When ZrSi4GeN8 (#82) is calculated with GFN1-xTB (tight binding) (remark: doubtful: the cell and its end members may not have kept one structure), the ΔH_mix relative to Si2GeN4 (I-42d) and ZrSi2N4 (I-42d) is -177.0 meV/atom.